Simulation summary

Calculations on SiI2OCH3 adsorbed on Si-terminated NbSi2(10-12) precovered with 11.7 O per nm² (1.53 nm² cell) with rev-vdW-DF2 (remark: the surface itself rearranges; the layer rearranges into a lower form than its reference; may include a further rebuilding of the surface) yield a minimum adsorbate–surface O–Si distance of 1.85 Å, a minimum adsorbate–surface Si–Nb distance of 2.58 Å, a shortest bond from adsorbate Si to surface Si of 2.63 Å, a minimum adsorbate–surface I–Si distance of 2.73 Å, a largest C-H bond length inside the adsorbate of 1.10 Å and an intra-adsorbate C–O bond length of 1.46 Å.